Simulation summary

- atomic Cl adsorbed on Al-terminated RuAl(100) precovered with 20.5 O per nm², 1.07 nm² cell: rev-vdW-DF2 (remark: the surface itself rearranges; the layer rearranges into a lower form than its reference; may include a further rebuilding of the surface) minimum adsorbate–surface Cl–Al distance 2.23 Å
- HCl adsorbed on bare amorphous Al2O3, coverage 0.90 per nm², intact: r²SCAN+rVV10 (remark: one small patch, and a learned potential made the glass; at best metastable, as a reacted form is lower in r2SCAN+rVV10) shortest Cl-Al bond length between adsorbate and surface 2.76 Å, shortest H···O hydrogen-bond distance (adsorbate Cl-H donor) 2.12 Å, maximum change in Cl–H bond length upon adsorption 0.030 Å
- dimethylaluminum chloride on clean Al(111), coverage 0.91 per nm², intact: r²SCAN+rVV10 shortest Cl-Al bond length between adsorbate and surface 2.43 Å, maximum change in Al–Cl bond length upon adsorption 0.186 Å, maximum change in Al–C bond length upon adsorption 0.029 Å
- Cl2 on clean NiAl(110), coverage 1.08 per nm², reacted: split into 2 × Cl (on Al and Ni), 1 Cl-Cl bond opened: r²SCAN+rVV10 shortest Cl-Al bond length between adsorbate and surface 2.38 Å, shortest Cl-Ni bond length between adsorbate and surface 2.36 Å
- Al(CH3CH(CH2)CH3)3Cl adsorbed on Al-terminated θ-CuAl2(001): rev-vdW-DF2 minimum adsorbate–surface Cl–Al distance 2.35 Å, r_max(Al–C), adsorbate-internal bonds 2.05 Å, longest C–C bond in the adsorbed species 1.54 Å, Al-Cl bond length of the adsorbed species 2.40 Å